First-principles data

ωB97X-D3(BJ) run on gaseous MnBr(CO)3⁺, sextet, cation of: bromotricarbonylmanganese finished: Mn–Br distance = 2.297 Å, r(Mn-C) (center to ligand) = 2.299 Å, min ∠Br-Mn-C = 110 deg, largest Br–Mn–C bond angle = 111 deg, minimum C-Mn-C angle = 108 deg, maximum C–Mn–C valence angle = 109 deg
transition-state theory on ωB97M-V//r2SCAN+rVV10 run on amorphous Ta₂O₅ with 4.7 OH per 100 Å² of surface, reaction Ru(tmm)(CO)3 → Ru(tmm)(CO)2* + CO (Ru(tmm)(CO)3 = tricarbonyl(trimethylenemethane)ruthenium) at a full inhibitor layer of acetic acid (bound by AcOH + OH* → C2H3O2* + H2O; 3.9 per nm²), less one molecule per cell,, surface cell area 1.27 nm², p = 10 Pa (remark: not checked against measurements; from a constrained structure, not a true saddle; one patch of a glass that a learned potential made; the slab has a lower form; with estimated vibrations) finished: log10 of the surface reaction rate constant relative to the adsorbed state, k in s⁻¹, T = 250 °C = -4.8
DFT-r2SCAN run on Co at the Σ7 (21-30)[0001] symmetric tilt grain boundary in hcp Ru, one solute atom per 0.61 nm² (remark: this method missed its lab check) finished: ΔE_seg for the most stable segregation site, bulk Ru substitutional reference (negative = attractive) = -0.58 eV
RPBE ΔSCF on r2SCAN+rVV10 geometries run on adsorbate-free W(110), N atom (bonded to 2 C and Hf) of intact adsorbed Hf(NMe2)4, 0.88 nm⁻² coverage (remark: its lab check passed, but had no case like this; at best metastable, as a reacted form is lower; the hole is probably overscreened in this small cell; a charge-transfer final state, so the main line may lie higher) finished: E_B(N 1s) (E_F = 0, calibrated to one experimental line) = 398.22 eV
optB86b-vdW run on 5-layer stack of BN in Ab Bc Ca Bc Ca stacking, site letters run upward through the stack, cations lowercase and anions uppercase (remark: not checked against measurements) finished: out-of-plane distance between the interfacial atomic planes of layers 1 and 2 from the bottom = 3.258 Å, out-of-plane distance between the interfacial atomic planes of layers 2 and 3 from the bottom = 3.250 Å, out-of-plane distance between the interfacial atomic planes of layers 3 and 4 from the bottom = 3.247 Å, out-of-plane distance between the interfacial atomic planes of layers 4 and 5 from the bottom = 3.255 Å
DFT-r2SCAN run on tetragonal (P42/nmc) Hf0.5Zr0.5O2 with Lu on 6.25% of the cation sites and compensating vacancies on 1.56% of the O sites, stress-free, one quasi-random Hf15Zr15Lu2O63 cell (remark: the same calculation in r2SCAN+rVV10 missed its lab check) finished: energy relative to the polar o-phase (Pca2_1) = 29.8 meV per formula unit
rev-vdW-DF2 run on SiClF adsorbed on Si-terminated Mo3Si(110) finished: net Bader charge of the adsorbate = -0.26 e, adsorption-induced work function shift Δφ for a surface area of 1.35 nm² per adsorbate = 0.26 eV, highest harmonic vibrational frequency of the adsorbate = 836 cm-1
a collision-limit estimate on ωB97M(2)//PBE0-D3(BJ) run on gas-phase reaction Sc(acnac)3 → Sc(acnac)2 + acnac, acnac: 4-methylamino-3-penten-2-onato (remark: not checked against measurements; the functionals disagree widely) finished: log10 of an upper bound on the high-pressure rate constant in s⁻¹ at 200 °C = -31.0, log10 of an upper bound on the high-pressure rate constant in s⁻¹ at 300 °C = -21.8, log10 of an upper bound on the high-pressure rate constant in s⁻¹ at 400 °C = -15.3
ωB97M-V//r2SCAN+rVV10 run on amorphous SiO₂ with 4.1 OH per 100 Å² of surface, reaction [C2H3O2]* + WF6 → F* + [C2H3O2]WF5 at a full inhibitor layer of acetic acid (bound by AcOH + OH* → C2H3O2* + H2O; 3.4 per nm²), surface cell area 1.45 nm² (remark: not checked against measurements; one patch of a glass that a learned potential made; the slab has a lower form) finished: E(adsorbed products) − E(separated reactants) = -1.01 eV, reaction energy to the fully separated products, referenced to the separated reactants = 0.06 eV
rev-vdW-DF2 run on supported Pt_2 cluster on SiC(0001) (4H polytype, one terminal H on every top Si site), most stable isomer identified, with any surface reaction (remark: the same calculation in r2SCAN+rVV10 missed its lab check; it reacts with the surface, and a lower structure may well be missing; the program warned about an electronic state) finished: average energy per atom needed to remove all atoms of the cluster from the surface to vacuum as free atoms = 4.59 eV
r2SCAN molecular dynamics run on clean (111) surface of platinum, one impact of a neutral 14.3 eV Xe atom, target at 0 K, bombarded at 45° to the normal, line of incidence 1.63 and 1.95 Å from two Pt atoms in the top surface plane, depth zero at the highest host atom, negative on the vacuum side (remark: one trajectory, not a mean) finished: potential energy gain after 1.3 fs = -0.06 eV, potential energy gain after 16.5 fs = -0.10 eV, potential energy gain after 30.6 fs = -0.12 eV, potential energy gain after 44.7 fs = -0.04 eV, potential energy gain after 59 fs = 0.36 eV, potential energy gain after 73.5 fs = 1.43 eV
r2SCAN+rVV10 run on bare Mo(110), reaction MoO2Cl2 → MoO2Cl* + Cl* at a full inhibitor layer of 2,2,6,6-tetramethyl-3,5-heptanedione (enol) (bound by Hthd → C11H19O2* + ½ H2; 1.3 per nm²), less one molecule per cell,, 1.54 nm² cell (remark: not checked against measurements) finished: E(adsorbed products) − E(separated reactants) = -5.58 eV
r2SCAN + transition-state theory with r2SCAN vibrations run on Al adatom on Al/Sc-terminated C15 Al2Sc(110), most stable bulk-truncated termination (remark: this method missed its lab check on pure metals' adatoms; a lower path may exist; uses lower magnetic states in which it wasn't relaxed; this ideal face wouldn't be stable in equilibrium) finished: log10 of the surface-defect hopping diffusivity in cm²/s at 300 °C, transverse to [1̄10] = -18.0
ωB97M-V//ωB97X-D3(BJ) run on vapor-phase TaCl(NH₂) splitting into neutral TaCl and NH₂ fragments (remark: not checked against measurements; a ground state's spin is unsure; spin-contaminated) finished: bond dissociation energy at 0 K = 4.59 eV
r2SCAN+rVV10 run on regular Si-N bond near the interface of nitrided SiO2 on 4H-SiC(11-20), 0.8 Å into the 4H-SiC from interface 1, total charge 0, reaction: among the atoms of Si-N + H2O, a step that breaks Si-O and O-H and forms Si-O, Si-O and N-H (remark: one path at one site in one model; not checked against measurements) finished: ΔE_rxn = 0.58 eV
r2SCAN + T-matrix and Boltzmann transport run on zinc-blende AsGa (F4̄3m), substitutional O on the As site, defect charge -1, O in a relaxed off-site position, scattering by free carriers excluded, 1e20 defects per cm³ (remark: this method missed its lab check on dopants that give free carriers; the defect's scattering is probably a little low; rough, as a distortion around the defect is nearly unstable) finished: LTC at 300 K with the defect modelled solely by changes in interatomic force constants = 13.3 W/(m K)
DFT-r2SCAN run on TiB2 (P6/mmm), Si on Ti's site (remark: not checked against measurements; may not be converged with the cell's size) finished: defect formation energy of dissolved Si, chemical potentials fixed by bulk Si and bulk Ti = 6.37 eV
r2SCAN on r2SCAN+rVV10 geometries run on p(2×2)-O/Ir(111) (0.25 ML, fcc hollow), C atom (bonded to 3 H and C; 2.7 Å above the adsorbate-free surface's top heavy atom) of intact adsorbed Ru(EtCp)2, 0.98 nm⁻² coverage (remark: partly dissociated, with a bond stretched by over 18%; the hole is probably overscreened in this small cell) finished: q_Bader(C) with the core hole (hole charge included) = -1.10 e, number of electrons gained by the adsorbate on core-hole formation from Bader analysis, which overestimates the charge transfer = 0.34
RPBE run on asymmetric 48.2° grain boundary (5 -7 1)/(-1 -1 1) (Σ15) in L12 Ni3Si (remark: not checked against measurements) finished: γ_GB = 1.09 J m-2
r2SCAN+rVV10 run on amorphous MoO3 with 4.1 OH per nm² (a model of molybdenum's native oxide), reaction O-[C6H11]* + MoO2Cl2 → O-MoOCl2(O[C6H11])* at a full inhibitor layer of 3-hexyne (bound by hexyne + H* → C6H11*; 2.7 per nm²), 1.46 nm² cell (remark: one patch of a glass that a learned potential made) finished: transition-state C-O distance of the reacting pairs, shorter of the two = 1.33 Å, d_long(C-O) of the reacting pairs at the TS = 1.85 Å, TS bond length of the reacting Mo–O pair = 3.52 Å
RPBE//r2SCAN+rVV10 run on pristine TiN(100), inhibitor layer of trimethoxy(phenyl)silane (bound by SiPh(OMe)3 → SiC8H11O2* + CH3O*), surface cell area 1.78 nm² (remark: r2SCAN+rVV10 missed its lab check on layers' densities and losses; the full layer's count is a toss-up) finished: reaction energy per newly adsorbed molecule as the surface density rises from 0.6 to 1.1 molecules/nm² = 0.76 eV, reaction energy per newly adsorbed molecule as the surface density rises from 1.1 to 1.7 molecules/nm² = 0.98 eV
scalar-relativistic r2SCAN run on two-atom system of uncharged Sr and Lu in free space, in the lowest electronic state located finished: energy of the second-lowest electron configuration found relative to the lowest at r = 1.4 Å = 0.11 eV, energy of the second-lowest electron configuration found relative to the lowest at r = 1.5 Å = 0.26 eV, energy of the second-lowest electron configuration found relative to the lowest at r = 1.6 Å = 0.55 eV, energy of the second-lowest electron configuration found relative to the lowest at r = 1.8 Å = 0.47 eV, energy of the second-lowest electron configuration found relative to the lowest at r = 2.2 Å = 0.28 eV, energy of the second-lowest electron configuration found relative to the lowest at r = 2.4 Å = 0.48 eV
r2SCAN+rVV10 run on monoclinic (P21/c) HfO₂ with La on 12.5% and Ti on 6.25% of cation sites and compensating vacancies on 3.12% of O sites, relaxed lattice parameters and positions (zero stress), one Hf₂₆La₄Ti₂O₆₂ SQS, no configurational averaging (remark: not checked against measurements; the polar phase is strongly distorted) finished: energy relative to the polar o-phase (Pca2_1) = -2.3 meV per formula unit
DD-r2SCAN run on monoclinic HfO₂, O interstitial, most stable geometry for each charge state (remark: not checked against measurements) finished: lowest of the three principal elastic dipole components, charge -2, Fermi level pinned to the VBM (positive = lattice dilation) = 0.4 eV, intermediate principal value of the force dipole tensor (elastic dipole, positive for dilation of the crystal) in the -2 charge state, E_F at the valence band top = 1.2 eV, most positive principal value of the elastic dipole tensor for charge state -2, Fermi level pinned at the VBM (positive for an expansive defect) = 12.9 eV
DFT-HSE06 run on Pca2₁ ZrO₂ with 6.25% Gd on cation sites, compensated by vacancies on 1.56% of O sites, relaxed lattice parameters and positions (zero stress), one Zr₃₀Gd₂O₆₃ SQS, no configurational averaging finished: ε_r^S (static, mean) = 26.2, ε_11^S (static, a = long axis) = 20.9, low-frequency dielectric constant along [010], clamped cell = 26.8, ε_33^S (static, polar axis c) = 30.7
r2SCAN + transition-state theory with r2SCAN vibrations run on OsSi (Pm3̄m), 0.2 at.% Os-rich (remark: this method missed its lab check on diffusion in compounds; a lower path may exist; uses lower magnetic states in which it wasn't relaxed) finished: E_a(D_f.u., 300 °C) for net transport of whole formula units, non-tracer = 4.62 eV, log10 D of whole formula units (D in cm²/s, net transport, not tracer) at 100 °C = -62.5, log10 D of whole formula units (D in cm²/s, net transport, not tracer) at 300 °C = -41.7, log10 D of whole formula units (D in cm²/s, net transport, not tracer) at 400 °C = -35.7, D_0(formula unit), net transport, not tracer = 0.08 cm²/s, activation volume for net-transport (non-tracer) diffusion of whole formula units = 1.01 atomic volumes
ωB97M-V//ωB97X-D3(BJ) run on gaseous CoH(SiHCl2)(CO)3 finished: multiplicity of the most stable spin state = 2
scalar-relativistic MP2 run on two-atom system of uncharged Nb and Ir in free space, lowest-energy spin-unrestricted solution found (remark: unlike r2SCAN's) finished: number of spin-up minus spin-down electrons with the atoms 0.6 Å apart = 2, number of spin-up minus spin-down electrons with the atoms 1.2 Å apart = 2
PBE0-D3(BJ) run on gaseous GaF2(OH) finished: minimum Ga-F distance from the central atom to a ligand = 1.720 Å, maximum Ga-F distance between the central atom and its ligands = 1.730 Å, d(Ga-O), centre to ligand = 1.748 Å, IAO atomic charge at the Ga center = 1.50 e, QTAIM charge on the central Ga = 2.01 e
ωB97X-D3(BJ) run on gaseous MoClBr4⁻, triplet, anion of: tetrabromochloromolybdenum finished: largest Br–Mo–Cl bond angle = 120 deg
CCSD(T)//ωB97X-D3(BJ) run on gas-phase DEA reaction TiF₂(OH) + e⁻ → TiF(OH)⁻ + F (remark: not checked against measurements) finished: thermochemical reaction threshold ΔE(0 K) = 5.69 eV
r2SCAN-D4//ωB97X-D3(BJ) run on gas-phase dissociation Ta(NEt)Br3 → TaBr3 + NEt (remark: not checked against measurements; a ground state's spin is unsure) finished: bond dissociation energy at 0 K = 6.17 eV